Computed values

With LAK on r²SCAN geometries, we obtain for an O atom (neighbours Ga at 1.80 Å (which has 4 O), Ga at 1.95 Å (5 O), In at 2.14 Å (5 O); 2.65 Å from the defect) at interstitial H (charge -1; as H on metal; nearest metals In at 1.9 Å, In at 1.9 Å, In at 2.8 Å, Ga at 3.0 Å and Ga at 3.1 Å) in amorphous InGaZnO_x (In/Ga/Zn molar ratio 2/3/1) (remark: such values missed their lab check; a learned potential made the glass; usually not the lowest form at this charge; includes a lasting rearrangement of the glass) a ¹⁷O C_Q of 3.61 MHz and a ηQ of 0.68.
With LAK on r²SCAN geometries, we obtain for an O atom (bonded to 2 In and 1 Ga; 2.88 Å from the defect) at an O vacancy holding one H (charge -1; as H on metal; the missing O was bonded to 3 Ga; nearest metals Ga at 1.8 Å, Ga at 1.8 Å, Ga at 2.0 Å, Ga at 3.3 Å and Ga at 3.6 Å) in a-InGaO (In:Ga = 1:5) (remark: such values missed their lab check; a learned potential made the glass; metals trap two of the electrons, and in HSE06 such forms are almost never as stable as charge +1) a ¹⁷O C_Q of 3.93 MHz.
Calculations on an O atom (bonded to 2 In and 1 Zn; 3.84 Å from the defect) at an O vacancy holding one H (charge -1; as H on metal; the missing O was bonded to 2 Ga and 1 Zn; nearest metals Zn at 1.6 Å, Ga at 1.7 Å, Ga at 1.9 Å, Ga at 3.2 Å and Ga at 3.2 Å) in amorphous InGaZnO_x (In/Ga/Zn molar ratio 1/4/1) with LAK on r²SCAN geometries (remark: such values missed their lab check; a learned potential made the glass; metals trap two of the electrons, and in HSE06 such forms are almost never as stable as charge +1) yield a ¹⁷O C_Q of 5.02 MHz.
With HSE06 on r²SCAN geometries, we obtain for an O atom (bonded to 3 Ga at 1.83 to 2.06 Å) in a-GaZnO (Ga:Zn = 5:1) (quenched sample no. 7, free of defects) (remark: such values missed their lab check; a learned potential made the glass) a ¹⁷O C_Q of 5.09 MHz.
Calculations on an O atom (bonded to 4 Zn at 1.91 to 1.97 Å) in amorphous In-Zn oxide (In:Zn = 1:2) (defect-free, quenched sample 3) with DFT-r2SCAN (remark: such values missed their lab check; a learned potential made the glass) yield a ¹⁷O C_Q of -1.76 MHz and a ηQ of 0.74.
With HSE06 on r²SCAN geometries, we obtain for an O atom (bonded to 3 In and 1 Zn; 3.32 Å from the defect) at an O vacancy (charge +2; the missing O was bonded to 2 In, 1 Ga and 1 Zn; nearest metals In at 2.0 Å, Ga at 2.1 Å, In at 2.6 Å, Zn at 2.8 Å and Zn at 3.2 Å) in amorphous InGaZnO_x (In/Ga/Zn molar ratio 3/1/2) (remark: such values missed their lab check; a learned potential made the glass; includes a lasting rearrangement of the glass) a ¹⁷O C_Q of 2.57 MHz.
With DFT-r2SCAN, we obtain for an O atom (bonded to 1 In and 2 Ga; 3.84 Å from the defect) at interstitial H (charge -1; as a hydroxyl; nearest metals Zn at 2.5 Å, Zn at 2.6 Å, In at 2.8 Å, Ga at 2.9 Å and Zn at 3.1 Å) in amorphous InGaZnO₄ with a low mass density of 5.24 g cm⁻³ (remark: such values missed their lab check; a learned potential made the glass; the structure isn't a minimum in HSE06; metals trap two of the electrons, and in HSE06 such forms are almost never as stable as charge +1; the sign means little, as η is near 1) a ¹⁷O C_Q of 4.54 MHz and a ηQ of 0.92.
Calculations on an O atom (bonded to 3 Ga; 2.86 Å from the defect) at an O vacancy (charge +2; the missing O was bonded to 2 Ga; nearest metals Ga at 2.2 Å, Ga at 2.7 Å, Ga at 2.9 Å, In at 3.4 Å and In at 3.5 Å) in amorphous In-Ga oxide (In:Ga = 1:2) with HSE06 on r²SCAN geometries (remark: such values missed their lab check; a learned potential made the glass) yield a ¹⁷O C_Q of 6.51 MHz.
Calculations on an O atom (bonded to 2 In and 2 Ga; 2.68 Å from the defect) at an O vacancy holding one H (charge +1; as H on metal; the missing O was bonded to 1 In, 2 Ga and 1 Zn; nearest metals Ga at 1.9 Å, In at 2.4 Å, Zn at 2.5 Å, Ga at 2.6 Å and Ga at 3.5 Å) in amorphous In-Ga-Zn oxide (In:Ga:Zn = 3:2:1) with LAK on r²SCAN geometries (remark: such values missed their lab check; a learned potential made the glass) yield a ¹⁷O C_Q of 3.11 MHz.
With LAK on r²SCAN geometries, we obtain for an O atom (bonded to 3 In; 3.44 Å from the defect) at an O vacancy (charge 0; the missing O was bonded to 3 In and 1 Zn; nearest metals In at 1.7 Å, In at 2.2 Å, Zn at 2.3 Å, In at 2.7 Å and Zn at 3.4 Å) in a-InZnO (In:Zn = 2:1) (remark: such values missed their lab check; a learned potential made the glass; it may ionize in a larger cell) a ¹⁷O C_Q of 1.73 MHz.
With LAK on r²SCAN geometries, we obtain for an O atom (bonded to 3 Ga; 2.96 Å from the defect) at an O vacancy (charge 0; the missing O was bonded to 1 Ga and 2 Zn; nearest metals Ga at 1.5 Å, Zn at 1.6 Å, Zn at 1.7 Å, Zn at 3.5 Å and Zn at 3.6 Å) in a-GaZnO (Ga:Zn = 1:1) (remark: such values missed their lab check; a learned potential made the glass) a ¹⁷O C_Q of 5.30 MHz.
With DFT-r2SCAN, we obtain for an O atom (neighbours Zn at 1.95 Å (which has 5 O), Ga at 1.95 Å (5 O), In at 2.06 Å (6 O); 2.4 Å from the defect) at interstitial H (charge -1; as H on metal; nearest metals Ga at 1.7 Å, In at 1.8 Å, Zn at 3.0 Å, In at 3.0 Å and Zn at 3.1 Å) in amorphous InGaZnO_x (In/Ga/Zn molar ratio 2/1/2) (remark: such values missed their lab check; a learned potential made the glass; usually not the lowest form at this charge; includes a lasting rearrangement of the glass) a ¹⁷O C_Q of 5.10 MHz and a ηQ of 0.42.
Calculations on an O atom (bonded to 1 In and 2 Ga; 3.54 Å from the defect) at an O vacancy with one H 4.3 Å away (charge -1; as H on metal; the missing O was bonded to 1 In and 2 Ga; the metals nearest to the vacant site are Ga at 1.6 Å, Ga at 1.7 Å, In at 1.8 Å, Ga at 2.7 Å and Ga at 4.2 Å) in a-InGaO (In:Ga = 1:1) with DFT-r2SCAN (remark: such values missed their lab check; a learned potential made the glass; metals trap two of the electrons, and in HSE06 such forms are almost never as stable as charge +1) yield a ¹⁷O C_Q of 5.69 MHz and a ηQ of 0.28.
Calculations on an O atom (bonded to 1 In, 1 Ga and 1 Zn; 2.13 Å from the defect) at interstitial H (charge +1; as a hydroxyl; nearest metals Zn at 2.4 Å, In at 2.7 Å, In at 2.7 Å, Zn at 2.9 Å and Zn at 3.0 Å) in amorphous In-Ga-Zn oxide (In:Ga:Zn = 2:1:3) with HSE06 on r²SCAN geometries (remark: such values missed their lab check; a learned potential made the glass) yield a ¹⁷O C_Q of 4.25 MHz.
Calculations on an O atom (bonded to 3 Ga; 3.10 Å from the defect) at an O vacancy with one H 2.3 Å away (charge -1; as H on metal; the missing O was bonded to 3 Ga; the metals nearest to the vacant site are Ga at 1.0 Å, Ga at 1.7 Å, Ga at 3.0 Å, Ga at 3.5 Å and Ga at 3.6 Å) in a-Ga₂O₃ with DFT-r2SCAN (remark: such values missed their lab check; a learned potential made the glass; metals trap two of the electrons; includes a lasting rearrangement of the glass) yield a ¹⁷O C_Q of 5.26 MHz and a ηQ of 0.29.
Calculations on an O atom (neighbours Ga at 1.92 Å (which has 4 O), Ga at 2.00 Å (4 O), Zn at 2.06 Å (4 O), Zn at 2.26 Å (4 O); 2.39 Å from the defect) at an O vacancy (charge +2; the missing O was bonded to 1 Ga and 3 Zn; nearest metals Ga at 2.0 Å, Zn at 2.1 Å, Zn at 2.7 Å, Zn at 2.8 Å and Ga at 3.4 Å) in amorphous InGaZnO_x (In/Ga/Zn molar ratio 1/3/6) with DFT-r2SCAN (remark: such values missed their lab check; a learned potential made the glass; the sign means little, as η is near 1) yield a ¹⁷O C_Q of 2.40 MHz and a ηQ of 0.98.
With HSE06 on r²SCAN geometries, we obtain for an O atom (bonded to 4 Zn; 3.02 Å from the defect) at an O vacancy with one H 4.1 Å away (charge -1; as H on metal; the missing O was bonded to 1 In and 3 Zn; the metals nearest to the vacant site are In at 1.4 Å, Zn at 1.8 Å, Zn at 2.1 Å, Zn at 2.7 Å and Zn at 3.3 Å) in a-InZnO (In:Zn = 1:3) (remark: such values missed their lab check; a learned potential made the glass; it may ionize in a larger cell; metals trap two of the electrons, and in HSE06 such forms are almost never as stable as charge +1) a ¹⁷O C_Q of -2.39 MHz.
With LAK on r²SCAN geometries, we obtain for an O atom (bonded to 1 In and 3 Zn; 3.83 Å from the defect) at interstitial H (charge +1; as a hydroxyl; nearest metals Zn at 2.3 Å, Ga at 2.6 Å, Ga at 2.7 Å, In at 2.9 Å and Zn at 2.9 Å) in amorphous In-Ga-Zn oxide (In:Ga:Zn = 1:1:4) (remark: such values missed their lab check; a learned potential made the glass; the sign means little, as η is near 1) a ¹⁷O C_Q of -1.28 MHz.
Calculations on an O atom (bonded to 4 In; 3.73 Å from the defect) at an O vacancy (charge +2; the missing O was bonded to 2 In and 2 Zn; nearest metals Zn at 2.1 Å, In at 2.3 Å, Zn at 2.5 Å, In at 3.0 Å and In at 3.6 Å) in a-InZnO (In:Zn = 1:1) with DFT-r2SCAN (remark: such values missed their lab check; a learned potential made the glass; includes a lasting rearrangement of the glass) yield a ¹⁷O C_Q of -2.54 MHz and a ηQ of 0.83.
Calculations on an O atom (bonded to 1 In, 2 Ga and 1 Zn; 3.53 Å from the defect) at an O vacancy (charge +2; the missing O was bonded to 2 Ga and 1 Zn; nearest metals Ga at 1.9 Å, Zn at 2.3 Å, Ga at 2.6 Å, Zn at 3.2 Å and Zn at 3.2 Å) in amorphous In-Ga-Zn oxide (In:Ga:Zn = 1:2:1) with LAK on r²SCAN geometries (remark: such values missed their lab check; a learned potential made the glass) yield a ¹⁷O C_Q of 3.49 MHz.
With HSE06 on r²SCAN geometries, we obtain for an O atom (bonded to 2 In and 1 Ga at 1.85 to 2.16 Å) in amorphous In-Ga oxide (In:Ga = 2:1) (defect-free, quenched sample 6) (remark: such values missed their lab check; a learned potential made the glass) a ¹⁷O C_Q of 4.96 MHz.
With LAK on r²SCAN geometries, we obtain for an O atom (of a hydroxyl; neighbours Zn at 1.94 Å (which has 4 O), Zn at 2.01 Å (4 O), Zn at 2.10 Å (4 O); H at 0.994 Å; 0.99 Å from the defect) at interstitial H (charge +1; as a hydroxyl; nearest metals Zn at 2.5 Å, Ga at 2.5 Å, Zn at 2.5 Å, Zn at 2.6 Å and Zn at 2.7 Å) in a-GaZnO (Ga:Zn = 1:5) (remark: such values missed their lab check; a learned potential made the glass) a ¹⁷O C_Q of -4.53 MHz and a ηQ of 0.72.
With LAK on r²SCAN geometries, we obtain for an O atom (bonded to 1 In, 1 Ga and 2 Zn; 3.59 Å from the defect) at interstitial H (charge -1; as a hydroxyl; nearest metals Zn at 2.4 Å, Ga at 2.4 Å, In at 2.7 Å, Zn at 2.8 Å and Zn at 2.8 Å) in amorphous In-Ga-Zn oxide (In:Ga:Zn = 1:3:2) (remark: such values missed their lab check; a learned potential made the glass; metals trap two of the electrons, and in HSE06 such forms are almost never as stable as charge +1) a ¹⁷O C_Q of -2.62 MHz.
With HSE06 on r²SCAN geometries, we obtain for an O atom (bonded to 2 In, 1 Ga and 1 Zn; 3.29 Å from the defect) at an O vacancy (charge 0; the missing O was bonded to 2 In, 1 Ga and 1 Zn; nearest metals Ga at 2.2 Å, Zn at 2.2 Å, In at 2.3 Å, In at 2.6 Å and In at 3.0 Å) in amorphous InGaZnO_x (In/Ga/Zn molar ratio 2/1/1) (remark: such values missed their lab check; a learned potential made the glass; includes a lasting rearrangement of the glass) a ¹⁷O C_Q of -2.29 MHz.
With HSE06 on r²SCAN geometries, we obtain for an O atom (bonded to 4 In; 2.81 Å from the defect) at interstitial H (charge -1; as H on metal; nearest metals In at 1.8 Å, In at 2.3 Å, In at 2.4 Å, In at 3.6 Å and In at 3.7 Å) in a-InZnO (In:Zn = 5:1) (remark: such values missed their lab check; a learned potential made the glass; usually not the lowest form at this charge; includes a lasting rearrangement of the glass) a ¹⁷O C_Q of 1.98 MHz.
Calculations on an O atom (bonded to 2 In and 2 Zn; to 2 In and 1 Zn without the defect; 2.51 Å from the defect) at an O vacancy holding two H (charge 0; as two H on metals; the missing O was bonded to 2 In and 2 Zn; nearest metals In at 2.1 Å, Zn at 2.3 Å, In at 2.4 Å, Zn at 2.6 Å and Zn at 3.7 Å) in amorphous In-Ga-Zn oxide (In:Ga:Zn = 5:1:3) with LAK on r²SCAN geometries (remark: such values missed their lab check; a learned potential made the glass) yield a ¹⁷O C_Q of 2.34 MHz.
With DFT-r2SCAN, we obtain for an O atom (bonded to 3 In; 3.47 Å from the defect) at interstitial H (charge +1; as a hydroxyl; nearest metals Zn at 2.5 Å, In at 2.6 Å, In at 2.6 Å, In at 3.3 Å and Zn at 3.4 Å) in amorphous InGaZnO_x (In/Ga/Zn molar ratio 4/1/1) (remark: such values missed their lab check; a learned potential made the glass) a ¹⁷O C_Q of 5.31 MHz and a ηQ of 0.58.
With HSE06 on r²SCAN geometries, we obtain for an O atom (bonded to 2 Ga and 1 Zn at 1.84 to 1.98 Å) in amorphous Ga-Zn oxide (Ga:Zn = 2:1) (defect-free, quenched sample 7) (remark: such values missed their lab check; a learned potential made the glass) a ¹⁷O C_Q of 4.40 MHz.
With DFT-r2SCAN, we obtain for an O atom (bonded to 2 In, 1 Ga and 1 Zn; 2.75 Å from the defect) at an O vacancy holding one H (charge -1; as H on metal; the missing O was bonded to 2 In and 1 Ga; nearest metals In at 1.6 Å, In at 2.1 Å, Ga at 2.4 Å, Zn at 3.6 Å and In at 3.9 Å) in amorphous InGaZnO_x (In/Ga/Zn molar ratio 10/1/1) (remark: such values missed their lab check; a learned potential made the glass; it may ionize in a larger cell; metals trap two of the electrons, and in HSE06 such forms are almost never as stable as charge +1) a ¹⁷O C_Q of 2.19 MHz and a ηQ of 0.26.